formula & method & remark & result \\
\hline
AlInN$_{2}$ (110) [wurtzite (10-10)] on a Ca$_{2}$GeO$_{4}$ (100) substrate & r2SCAN+rVV10 & - & work of separation W$_{sep}$ 2.09 J/m2; d$_{min}$ (film–substrate) 1.91 Å; dipole potential step across the interface 2.47 eV \\
AlAs$_{1-x}$Sb$_{x}$ (x = 0.4375)/In$_{x}$Ga$_{1-x}$As (x = 0.5625), pseudomorphic on InP(001) & HSE06 + SOC & - & electron barrier from AlAs$_{0.5625}$Sb$_{0.4375}$ into In$_{0.5625}$Ga$_{0.4375}$As -0.847 eV; hole barrier from AlAs$_{0.5625}$Sb$_{0.4375}$ into In$_{0.5625}$Ga$_{0.4375}$As -0.105 eV; theoretical E$_{g}$(AlAs$_{0.5625}$Sb$_{0.4375}$) 1.553 eV; theoretical E$_{g}$(In$_{0.5625}$Ga$_{0.4375}$As) 0.601 eV \\
SrO$_{2}$ (001) on a Zr$_{3}$GeO$_{8}$ (001) substrate & r2SCAN+rVV10 & - & work of separation W$_{sep}$ 1.06 J/m2; d$_{min}$ (film–substrate) 2.48 Å; dipole potential step across the interface -0.95 eV \\
AgInTe$_{2}$ (110) grown on ZnSnSb$_{2}$ (110) & r2SCAN+rVV10 & not checked against measurements & hole barrier from AgInTe$_{2}$ into ZnSnSb$_{2}$ -0.45 eV; electron barrier from ZnSnSb$_{2}$ into AgInTe$_{2}$ -0.12 eV \\
TaMoN/Ga$_{2}$AsSb (001) metal-semiconductor junction & r²SCAN & - & interfacial energy γ 0.76 J/m2 \\
a-La$_{0.6}$Hf$_{0.4}$O$_{1.7}$/Si$_{3}$Ge insulator-semiconductor interface & dielectric-dependent PBE0 & a learned potential made the glass; this method failed its lab check & theoretical insulator band gap 5.669 eV \\
Fm-3m BaF2(111) on Fm-3m TaC(100) & r2SCAN+rVV10 & this method missed its lab check & out-of-plane static dielectric constant of the film 7.43 \\
BaZnF$_{4}$ (110) grown on SiGe (110) & r2SCAN+rVV10 with HSE06 band edges & - & hole barrier from BaZnF$_{4}$ into SiGe -5.32 eV; electron barrier from SiGe into BaZnF$_{4}$ 0.84 eV \\
Im-3m Ta(110) on P4/mmm CoPt(100) & r2SCAN+rVV10 & - & work of separation W$_{sep}$ 5.70 J/m2; d$_{min}$ (film–substrate) 2.61 Å; contact potential difference Φ(Ta) − Φ(CoPt) 0.27 eV \\
tetragonal PbTiO$_{3}$ (210) on a BeO$_{2}$H$_{2}$ (011) substrate & r2SCAN+rVV10 & - & work of separation W$_{sep}$ 1.11 J/m2; d$_{min}$ (film–substrate) 1.56 Å; dipole potential step across the interface 0.02 eV \\
ZrVSi/AlGaN$_{2}$ (000$\bar{1}$) metal-semiconductor junction & r²SCAN & - & interfacial energy γ 0.54 J/m2 \\
Nb$_{3}$Te (110) on a Gd$_{3}$GaO$_{6}$ (110) substrate & r2SCAN+rVV10 & this method failed a lab check: work of separation & work of separation W$_{sep}$ 2.10 J/m2 \\